DFT results

Calculations on monoclinic NaGe6As6 [C2/m, no. 12] (r²SCAN geometry, b < c < a setting) with r²SCAN + Boltzmann transport with a constant mean free path (remark: this method missed its lab check; a component's sign depends on the scattering that is assumed; so anisotropic that a polycrystal's value can lie far from the mean) yield an orientationally averaged weak-field ordinary Hall coefficient at 295 K of -10.5 ×10⁻¹⁰ m³/C.
With r2SCAN, we obtain for a Ga_{N} center in alpha-GaN (charge-state-specific ground-state geometry) (remark: not checked against measurements) a (0/+) defect level above the top of the valence band of 1.58 eV, a ∂(ε(+1/0) − E_VBM)/∂P of 2 meV/GPa and a linear pressure coefficient of E_CBM − ε(+1/0) of 33 meV/GPa.
Calculations on CH3N(ads) → CH2N(ads) + H(ads) on the Rh(111) surface with RPBE//rev-vdW-DF2 yield an activation energy (Ea) relative to the adsorbed reactant state of 1.09 eV.
Calculations on an Er_{Zr} center in orthorhombic ZrO2 [Pca2_1, no. 29] with r²SCAN with HSE06 band edges + a polaron self-interaction correction (remark: a charge may not be stable; the host's gap may be too narrow; the carriers probably lie mostly on the host's atoms; this method missed its lab check; 4f levels left out) yield a (0/+) defect level above the top of the valence band of 0.72 eV, a (0/+) defect level below the bottom of the conduction band of 4.78 eV, a (-/0) defect level above the top of the valence band of 0.74 eV and a (-/0) defect level below the bottom of the conduction band of 4.75 eV.